DFT results

r²SCAN+rVV10 run on PbZr0.5Ti0.5O3(001) thin-film capacitor (polar tetragonal P4mm phase) with O-terminated RuO2(101) electrodes at zero bias (short circuit), 11 cation planes thick, ending in (Zr,Ti)O2, ordered alloy, rutile RuO2 strained to fit the film, abrupt single-domain model, at the interface that the polarization points away from (remark: not checked against measurements; the electrode is strained by up to 5.5%; an electrode reconstructed; the film reconstructed here) finished: areal density of contacts between zirconium in the film and ruthenium in the electrode = 9.4 per nm², minimum d(Zr–Ru) across the interface (film Zr, electrode Ru) = 3.15 Å, mean contact distance between the film's zirconium and the electrode's ruthenium atoms = 3.44 Å
DFT-r2SCAN run on amorphous In-Zn oxide (In:Zn = 1:1), O atom (bonded to 3 In at 2.01 to 2.10 Å), defect-free, quenched sample 7 (remark: such values missed their lab check; a learned potential made the glass) finished: ¹⁷O QCC (C_Q) = 5.79 MHz, quadrupolar asymmetry parameter η_Q = 0.36
LAK on r²SCAN geometries run on a-In–Ga–Zn–O with cation ratio In:Ga:Zn = 1:1:4, O atom (bonded to 1 Ga and 3 Zn; 3.29 Å from the defect) at interstitial H (charge +1; as a hydroxyl; nearest metals Zn at 2.3 Å, Ga at 2.6 Å, Ga at 2.7 Å, In at 2.9 Å and Zn at 2.9 Å) (remark: such values missed their lab check; a learned potential made the glass) finished: ¹⁷O QCC (C_Q) = -2.94 MHz
r²SCAN on HSE06 geometries run on wurtzite zinc monoxide (P63mc), V_O–Li_Zn center, charge 0, spin 1/2, about Cs symmetry, nucleus: O with 4 Zn at 1.93 to 1.99 Å, 4.56 Å from the atom with the most spin (remark: this charge is never the stable one) finished: quadrupolar coupling constant χ of oxygen-17 = -0.98 MHz, atomic spin population (Voronoi partitioning) = 0.018 electrons
r²SCAN on HSE06 geometries run on monoclinic hafnium(IV) oxide, Sc_Hf–La_Hf center, charge -1, spin 1/2, about C1 symmetry, nucleus: O with 3 Hf at 2.04 to 2.13 Å, 4.88 Å from the atom with the most spin (remark: this charge is never the stable one) finished: quadrupolar coupling constant χ of oxygen-17 = 0.53 MHz, atomic spin population (Voronoi partitioning) = 0.020 electrons
HSE06-D3(BJ)//r²SCAN+rVV10 run on FeCl2 (10-14), reaction Fe(NH3)2* + 2 Cl* → Fe vacancy + FeCl2(NH3)2(g) at a top Fe atom (originally bonded to 5 Cl), 1.50 nm² cell (remark: not checked against measurements; includes a rearrangement of the surface; the vacancy's form may be peculiar to r2SCAN+rVV10) finished: desorption energy (E_des) of the etch product = 3.21 eV
ωB97M-V without VV10//ωB97X-D3(BJ) run on gaseous Nb(O)H(OiPr)2, name: hydridodiisopropoxooxoniobium (remark: not checked against measurements) finished: mean electronic polarisability at zero frequency = 19.0 Å3
r²SCAN+rVV10 run on monoclinic (P21/c) Hf0.25Zr0.75O2 with La on 12.5% of the cation sites and compensating vacancies on 3.12% of the O sites, stress-free, one quasi-random Zr21Hf7La4O62 cell (remark: not checked against measurements) finished: bulk modulus K (VRH) = 169 GPa, G_H = 80 GPa
r²SCAN+rVV10 run on shorted capacitor of wurtzite Al0.67Sc0.33N (0001) on Al(111) and under Ru(0001), 8 cation planes thick, ordered alloy with zigzag chains of the rarer cation, fcc Al and hcp Ru strained to fit the film, abrupt single-domain model, polarized toward the top interface, planes counted from the interface that the polarization points away from (remark: not checked against measurements; an electrode reconstructed) finished: Fermi-level density of states of cation layer 1 = 0.026 per eV per cation, Fermi-level density of states of cation layer 2 = 0.0030 per eV per cation, Fermi-level density of states of cation layer 3 = 0.00043 per eV per cation, Fermi-level density of states of cation layer 4 = 9.7e-05 per eV per cation, Fermi-level density of states of cation layer 5 = 0.00034 per eV per cation, Fermi-level density of states of cation layer 6 = 0.0013 per eV per cation
RPBE//r²SCAN+rVV10 run on SiC (4H polytype, (000-1) surface, each top C singly H-terminated), etch step (*Si)3CH + HF(g) → (*Si)3CF + H2(g) (HF replacing H), 0.98 nm² cell (remark: r2SCAN+rVV10 missed its lab check on barriers; on the hexagonally stacked one of this polytype's two terraces) finished: E_a (from the adsorbed state) = 3.94 eV, TS energy relative to isolated reactants = 3.97 eV, reverse activation barrier with respect to the adsorbed final state = 2.52 eV
LAK on r²SCAN geometries run on a-In–Ga–Zn–O with cation ratio In:Ga:Zn = 1:4:1, O atom (bonded to 1 In, 2 Ga and 1 Zn; 3.12 Å from the defect) at interstitial H (charge -1; as H on metal; nearest metals In at 1.8 Å, Ga at 2.2 Å, Ga at 2.5 Å, Ga at 2.7 Å and In at 2.8 Å) (remark: such values missed their lab check; a learned potential made the glass; usually not the lowest form at this charge; includes a lasting rearrangement of the glass) finished: ¹⁷O QCC (C_Q) = 2.70 MHz
r²SCAN+rVV10 run on hydroxylated (101) face of α-cristobalite SiO2 with 4.9 OH nm⁻² present as single silanols, band of the Si-O stretch of OH bonded to Si (mixed with the bend of OH bonded to Si; motion of the slab's own bonds; 5 modes per cell) at the reacting site before the step O-H* + BCl3 → O-BCl2* + HCl, 1.6 nm² cell (remark: not checked against measurements) finished: IR intensity per cell from the dynamic dipole normal to the surface = 370 km/mol
rev-vdW-DF2 with HSE06 band edges run on rhombohedral dibismuth triselenide (R-3m), point defect I_Se, on the 6c site with 3 Bi neighbours at a mean 2.85 Å, with the pure elements as reservoirs (remark: not checked against measurements) finished: formation energy with the Fermi level at midgap = -0.04 eV, most stable charge state with the Fermi level at midgap = 1 e
LAK on r²SCAN geometries run on amorphous indium zinc oxide with an atomic In:Zn ratio of 1:2, In atom (bonded to 5 O and 1 H; to 6 O without the defect; 2.06 Å from the defect) at an O vacancy holding one H (charge -1; as H on metal; the missing O was bonded to 2 In and 2 Zn; nearest metals Zn at 1.9 Å, In at 2.1 Å, Zn at 2.4 Å, In at 2.5 Å and Zn at 2.9 Å) (remark: such values missed their lab check, which had only other elements; a learned potential made the glass; it may ionize in a larger cell; metals trap two of the electrons, and in HSE06 such forms are almost never as stable as charge +1; includes a lasting rearrangement of the glass; the sign means little, as η is near 1) finished: ¹¹⁵In quadrupolar coupling constant C_Q = 151 MHz
DFT-r2SCAN run on amorphous gallium zinc oxide with an atomic Ga:Zn ratio of 1:1, O atom (bonded to 1 Ga and 2 Zn; 3.13 Å from the defect) at an O vacancy (charge 0; the missing O was bonded to 2 Ga and 1 Zn; nearest metals Ga at 1.6 Å, Zn at 1.7 Å, Ga at 2.8 Å, Zn at 3.0 Å and Ga at 3.2 Å) (remark: not checked against measurements; a learned potential made the glass; with the core hole its sign may differ) finished: O 1s binding energy shift in the initial-state approximation, relative to the O mean in the pristine film = -0.77 eV, ΔE_B(O 1s, initial state) with respect to the same site in the defect-free cell = -0.03 eV
RPBE//rev-vdW-DF2 run on Al-terminated NiAl(100) with an adlayer of Al(CH3), 1.0 nm² cell (remark: not checked against measurements; at best metastable in rev-vdW-DF2; a forced packing, past saturation) finished: mean energy of formation per adsorbate from Al(s), CH4(g) and H2(g) at 11.0 per nm² = 1.04 eV